DFT results

| crystal | symmetry | theory | volume per atom [Å3/atom] |
|---|---|---|---|
| GeSiO4 | Cmmm | SCAN | 8.6 |